Simulation summary

We ran DFT-r2SCAN on Zn_Ta in a-Ta₅₀Si₂₀N₃₀ (mean over sites) (remark: not checked against measurements; a learned potential made the glass; some hops differ from the host atom's; sites were chosen for an easy hop of the host's atom) and found that its binding energy to a neighbouring Ta vacancy (positive if they attract) is 0.20 eV.

We ran DFT-r2SCAN on Cu_Ta in a-Ta₅₀Si₂₀N₃₀ (mean over sites) (remark: not checked against measurements; a learned potential made the glass; sites were chosen for an easy hop of the host's atom) and found that its binding energy to a neighbouring Ta vacancy (positive if they attract) is 0.15 eV.

We ran RPBE on r²SCAN geometries on Ru_Ta in a-TaC (mean over sites) (remark: not checked against measurements; a learned potential made the glass; some hops don't start from their lowest state; sites were chosen for an easy hop of the host's atom) and found that its binding energy to a neighbouring Ta vacancy (positive if they attract) is -0.35 eV, its barrier to hop into a neighbouring Ta vacancy is 0.77 eV and its activation energy of the vacancy hop relative to Ta's own (barrier difference less binding) is -0.23 eV.

We ran DFT-r2SCAN on W on Ta's site in amorphous Ru50Ta50 (mean over sites) (remark: not checked against measurements; a learned potential made the glass; only 1 site gave a value; sites were chosen for an easy hop of the host's atom) and found that its binding energy to a neighbouring Ta vacancy (positive if they attract) is -0.02 eV.

We ran PBEsol on r²SCAN geometries on Al_Ta in a-TaC (mean over sites) (remark: not checked against measurements; a learned potential made the glass; some hops don't start from their lowest state; only 2 sites gave a value; sites were chosen for an easy hop of the host's atom) and found that its binding energy to a neighbouring Ta vacancy (positive if they attract) is -0.05 eV and its activation energy of the vacancy hop relative to Ta's own (barrier difference less binding) is -1.19 eV.

We ran PBEsol on r²SCAN geometries on Rh on Ta's site in amorphous Ta2N (mean over sites) (remark: not checked against measurements; a learned potential made the glass; some hops differ from the host atom's; only 1 site gave a value; sites were chosen for an easy hop of the host's atom) and found that its binding energy to a neighbouring Ta vacancy (positive if they attract) is -0.03 eV and its activation energy of the vacancy hop relative to Ta's own (barrier difference less binding) is 0.10 eV.

We ran DFT-r2SCAN on Zr_Ta in a-Ru₅₀Ta₅₀ (mean over sites) (remark: not checked against measurements; a learned potential made the glass; only 2 sites gave a value; sites were chosen for an easy hop of the host's atom) and found that its binding energy to a neighbouring Ta vacancy (positive if they attract) is 0.28 eV and its barrier to hop into a neighbouring Ta vacancy is 0.49 eV.

We ran RPBE on r²SCAN geometries on In_Ta in a-Ta₄N₅ (mean over sites) (remark: not checked against measurements; a learned potential made the glass; only 2 sites gave a value; sites were chosen for an easy hop of the host's atom) and found that its binding energy to a neighbouring Ta vacancy (positive if they attract) is 0.05 eV.

We ran DFT-r2SCAN on Ir_Ta in a-Ru₃₇Ta₃₇N₂₆ (mean over sites) (remark: not checked against measurements; a learned potential made the glass; some hops differ from the host atom's; only 2 sites gave a value; sites were chosen for an easy hop of the host's atom) and found that its binding energy to a neighbouring Ta vacancy (positive if they attract) is -0.45 eV and its activation energy of the vacancy hop relative to Ta's own (barrier difference less binding) is -0.34 eV.

When Pd_Ta in a-Ru₅₀Ta₅₀ (mean over sites) is calculated with DFT-r2SCAN (remark: not checked against measurements; a learned potential made the glass; only 2 sites gave a value; sites were chosen for an easy hop of the host's atom), the binding energy to a neighbouring Ta vacancy (positive if they attract) is 0.03 eV and the barrier to hop into a neighbouring Ta vacancy is 1.06 eV.

When Ir on Ta's site in amorphous Ta4N5 (mean over sites) is calculated with RPBE on r²SCAN geometries (remark: not checked against measurements; a learned potential made the glass; some hops differ from the host atom's; sites were chosen for an easy hop of the host's atom), the binding energy to a neighbouring Ta vacancy (positive if they attract) is -0.82 eV and the activation energy of the vacancy hop relative to Ta's own (barrier difference less binding) is 0.64 eV.

When Rh on Ta's site in amorphous TaN (mean over sites) is calculated with PBEsol on r²SCAN geometries (remark: not checked against measurements; a learned potential made the glass; only 2 sites gave a value; sites were chosen for an easy hop of the host's atom), the binding energy to a neighbouring Ta vacancy (positive if they attract) is -0.50 eV and the activation energy of the vacancy hop relative to Ta's own (barrier difference less binding) is -0.77 eV.

When Rh_Ta in a-Ta₅₀Si₂₀N₃₀ (mean over sites) is calculated with DFT-r2SCAN (remark: not checked against measurements; a learned potential made the glass; sites were chosen for an easy hop of the host's atom), the binding energy to a neighbouring Ta vacancy (positive if they attract) is 0.06 eV, the barrier to hop into a neighbouring Ta vacancy is 0.99 eV and the activation energy of the vacancy hop relative to Ta's own (barrier difference less binding) is -0.83 eV.

When Zn_Ta in a-Ta₄N₅ (mean over sites) is calculated with RPBE on r²SCAN geometries (remark: not checked against measurements; a learned potential made the glass; only 2 sites gave a value; sites were chosen for an easy hop of the host's atom), the binding energy to a neighbouring Ta vacancy (positive if they attract) is -0.07 eV.

When Ru_Ta in a-TaB₂ (mean over sites) is calculated with DFT-r2SCAN (remark: not checked against measurements; a learned potential made the glass; sites were chosen for an easy hop of the host's atom), the binding energy to a neighbouring Ta vacancy (positive if they attract) is 0.00 eV, the barrier to hop into a neighbouring Ta vacancy is 1.06 eV and the activation energy of the vacancy hop relative to Ta's own (barrier difference less binding) is -0.83 eV.

We ran RPBE on r²SCAN geometries on K_Ta in a-Ta₂N (mean over sites) (remark: not checked against measurements; a learned potential made the glass; some hops differ from the host atom's; only 1 site gave a value; sites were chosen for an easy hop of the host's atom) and found that its binding energy to a neighbouring Ta vacancy (positive if they attract) is 2.54 eV.

We ran DFT-r2SCAN on Nb_Ta in a-Ta₂N (mean over sites) (remark: not checked against measurements; a learned potential made the glass; sites were chosen for an easy hop of the host's atom) and found that its binding energy to a neighbouring Ta vacancy (positive if they attract) is 0.08 eV, its barrier to hop into a neighbouring Ta vacancy is 0.57 eV and its activation energy of the vacancy hop relative to Ta's own (barrier difference less binding) is -0.16 eV.

When Nb_Ta in a-Ru₅₀Ta₅₀ (mean over sites) is calculated with DFT-r2SCAN (remark: not checked against measurements; a learned potential made the glass; only 2 sites gave a value; sites were chosen for an easy hop of the host's atom), the binding energy to a neighbouring Ta vacancy (positive if they attract) is 0.02 eV and the barrier to hop into a neighbouring Ta vacancy is 0.78 eV.

When K_Ta in a-Ta₄N₅ (mean over sites) is calculated with DFT-r2SCAN (remark: not checked against measurements; a learned potential made the glass; some hops differ from the host atom's; only 1 site gave a value; sites were chosen for an easy hop of the host's atom), the binding energy to a neighbouring Ta vacancy (positive if they attract) is -0.50 eV and the activation energy of the vacancy hop relative to Ta's own (barrier difference less binding) is 2.31 eV.

When Au_Ta in a-Ru₃₇Ta₃₇N₂₆ (mean over sites) is calculated with DFT-r2SCAN (remark: not checked against measurements; a learned potential made the glass; only 1 site gave a value; sites were chosen for an easy hop of the host's atom), the binding energy to a neighbouring Ta vacancy (positive if they attract) is -0.35 eV, the barrier to hop into a neighbouring Ta vacancy is 0.92 eV and the activation energy of the vacancy hop relative to Ta's own (barrier difference less binding) is -0.20 eV.

When Mo_Ta in a-TaB₂ (mean over sites) is calculated with PBEsol on r²SCAN geometries (remark: not checked against measurements; a learned potential made the glass; sites were chosen for an easy hop of the host's atom), the binding energy to a neighbouring Ta vacancy (positive if they attract) is -0.04 eV, the barrier to hop into a neighbouring Ta vacancy is 1.67 eV and the activation energy of the vacancy hop relative to Ta's own (barrier difference less binding) is -0.26 eV.

We ran DFT-r2SCAN on Mo_Ta in a-TaC (mean over sites) (remark: not checked against measurements; a learned potential made the glass; sites were chosen for an easy hop of the host's atom) and found that its binding energy to a neighbouring Ta vacancy (positive if they attract) is -0.20 eV, its barrier to hop into a neighbouring Ta vacancy is 1.41 eV and its activation energy of the vacancy hop relative to Ta's own (barrier difference less binding) is 0.19 eV.

When Ag_Ta in a-Cu₅₀Ta₅₀ (mean over sites) is calculated with DFT-r2SCAN (remark: not checked against measurements; a learned potential made the glass; only 2 sites gave a value; sites were chosen for an easy hop of the host's atom), the binding energy to a neighbouring Ta vacancy (positive if they attract) is 0.17 eV and the barrier to hop into a neighbouring Ta vacancy is 0.30 eV.

When Ga_Ta in a-Ta₃₆Si₁₄N₅₀ (mean over sites) is calculated with DFT-r2SCAN (remark: not checked against measurements; a learned potential made the glass; only 1 site gave a value; sites were chosen for an easy hop of the host's atom), the binding energy to a neighbouring Ta vacancy (positive if they attract) is -0.38 eV, the barrier to hop into a neighbouring Ta vacancy is 0.46 eV and the activation energy of the vacancy hop relative to Ta's own (barrier difference less binding) is -0.17 eV.

We ran RPBE on r²SCAN geometries on Mg_Ta in a-Ta₂N (mean over sites) (remark: not checked against measurements; a learned potential made the glass; sites were chosen for an easy hop of the host's atom) and found that its binding energy to a neighbouring Ta vacancy (positive if they attract) is 0.43 eV.

We ran PBEsol on r²SCAN geometries on Pt_Ta in a-Ta₅₀Si₂₀N₃₀ (mean over sites) (remark: not checked against measurements; a learned potential made the glass; some hops differ from the host atom's; sites were chosen for an easy hop of the host's atom) and found that its binding energy to a neighbouring Ta vacancy (positive if they attract) is 0.11 eV and its activation energy of the vacancy hop relative to Ta's own (barrier difference less binding) is -1.08 eV.

We ran RPBE on r²SCAN geometries on Hf_Ta in a-TaN (mean over sites) (remark: not checked against measurements; a learned potential made the glass; some hops don't start from their lowest state; sites were chosen for an easy hop of the host's atom) and found that its binding energy to a neighbouring Ta vacancy (positive if they attract) is 0.26 eV, its barrier to hop into a neighbouring Ta vacancy is 1.03 eV and its activation energy of the vacancy hop relative to Ta's own (barrier difference less binding) is -0.74 eV.

When Mo_Ta in a-Ta₅₀C₂₅N₂₅ (mean over sites) is calculated with PBEsol on r²SCAN geometries (remark: not checked against measurements; a learned potential made the glass; sites were chosen for an easy hop of the host's atom), the binding energy to a neighbouring Ta vacancy (positive if they attract) is -0.19 eV.

We ran DFT-r2SCAN on Ga_Ta in a-Ta₂N (mean over sites) (remark: not checked against measurements; a learned potential made the glass; only 1 site gave a value; sites were chosen for an easy hop of the host's atom) and found that its binding energy to a neighbouring Ta vacancy (positive if they attract) is 0.31 eV, its barrier to hop into a neighbouring Ta vacancy is 0.50 eV and its activation energy of the vacancy hop relative to Ta's own (barrier difference less binding) is -0.53 eV.

When Li_Ta in a-TaN (mean over sites) is calculated with RPBE on r²SCAN geometries (remark: not checked against measurements; a learned potential made the glass; some hops differ from the host atom's; only 2 sites gave a value; sites were chosen for an easy hop of the host's atom), the binding energy to a neighbouring Ta vacancy (positive if they attract) is 0.11 eV and the activation energy of the vacancy hop relative to Ta's own (barrier difference less binding) is -1.83 eV.

We ran RPBE on r²SCAN geometries on La_Ta in a-Ta₂N (mean over sites) (remark: not checked against measurements; a learned potential made the glass; only 1 site gave a value; sites were chosen for an easy hop of the host's atom) and found that its binding energy to a neighbouring Ta vacancy (positive if they attract) is 2.41 eV.

When Ag on Ta's site in amorphous Ru50Ta50 (mean over sites) is calculated with DFT-r2SCAN (remark: not checked against measurements; a learned potential made the glass; only 2 sites gave a value; sites were chosen for an easy hop of the host's atom), the binding energy to a neighbouring Ta vacancy (positive if they attract) is 0.08 eV and the barrier to hop into a neighbouring Ta vacancy is 0.65 eV.